Relaxed structures from a DFT study of the aqueous oxidation of the Si-Ge bond of Si(GeH3)(OH)2-GeH3 (a cluster model of SiGe) by H2O2; 4 further explicit waters, multistep oxidation

They can include metastable forms and fragments. Learned potentials proposed many of the starting structures.

The reactants' complex (2 Ge, 18 H, 8 O and 1 Si atoms, singlet), relaxed in B3LYP-D4 in a continuum of water:
29
pbc="F F F"
O 0.272 -1.128 -1.042
Si 1.17 -0.862 0.333
O 0.482 0.317 1.278
Ge 1.145 -2.832 1.692
Ge 3.325 -0.168 -0.442
O -2.142 0.594 1.927
O -2.814 0.411 0.666
O -2.157 -2.016 -0.426
O 0.587 2.84 0.479
O -0.354 0.967 -2.711
O -1.75 2.335 -0.863
H -0.634 -1.525 -0.883
H -1.312 1.867 -1.627
H 1.941 -2.624 2.998
H -0.305 -3.208 2.073
H 1.763 -4.031 0.944
H 4.009 -1.296 -1.242
H 3.206 1.067 -1.362
H 4.241 0.202 0.742
H -1.192 0.383 1.716
H 0.585 1.277 1.005
H -2.454 -1.178 0.007
H -2.071 -2.657 0.296
H -0.288 2.837 0.023
H 0.495 3.467 1.212
H -0.843 0.611 -3.469
H -0.099 0.178 -2.174
H -2.474 1.164 0.099
H -2.333 3.006 -1.25

The products' complex (2 Ge, 18 H, 8 O and 1 Si atoms, singlet), relaxed in B3LYP-D4 in a continuum of water:
29
pbc="F F F"
O 0.341 0.936 1.173
Si -0.324 1.433 -0.258
O -1.952 1.401 -0.11
Ge 0.297 3.68 -0.757
Ge 1.615 0.255 -2.537
O 0.153 0.388 -1.436
O 2.339 -0.825 0.98
O -1.014 -2.11 -1.081
O -2.935 -1.007 0.62
O -1.082 -0.893 2.693
O 0.426 -2.764 1.221
H 1.156 0.36 1.121
H -2.385 0.541 0.154
H 1.832 3.824 -0.839
H -0.206 4.648 0.335
H -0.289 4.143 -2.107
H 1.191 0.891 -3.867
H 1.863 -1.253 -2.642
H 2.758 1.015 -1.854
H -0.599 -1.252 -1.332
H 2.942 -0.87 1.737
H -1.107 -2.615 -1.902
H -2.395 -1.532 -0.012
H -1.172 -0.694 3.637
H -2.427 -1.056 1.46
H 1.738 -1.609 1.074
H -0.599 -0.132 2.293
H -0.111 -2.253 1.863
H -0.057 -2.65 0.372

An intermediate (2 Ge, 18 H, 8 O and 1 Si atoms, singlet), relaxed in B3LYP-D4 in a continuum of water:
29
pbc="F F F"
O -1.268 -0.606 0.766
Si -0.693 -0.32 -0.833
O -1.469 1.275 -0.863
Ge -2.066 -1.251 -2.576
Ge 1.382 0.794 -1.405
O 0.397 -1.825 -0.714
O -0.285 -3.015 -0.192
O 2.339 -1.74 1.193
O -0.367 1.057 2.516
O -0.757 3.079 1
O 2.134 0.595 2.499
H -1.12 -1.526 1.048
H -2.432 1.251 -0.74
H -1.718 -0.609 -3.943
H -3.576 -0.977 -2.356
H -1.927 -2.783 -2.784
H 1.796 1.812 -0.312
H 1.198 1.625 -2.701
H 2.619 -0.103 -1.645
H 3.195 -1.845 0.75
H -0.653 -3.422 -0.998
H 1.666 -1.762 0.464
H -0.758 0.353 1.884
H -1.538 3.609 1.222
H -0.513 1.944 2.014
H 2.545 1.271 1.936
H -1.035 2.494 0.239
H 0.658 0.885 2.533
H 2.246 -0.261 1.998
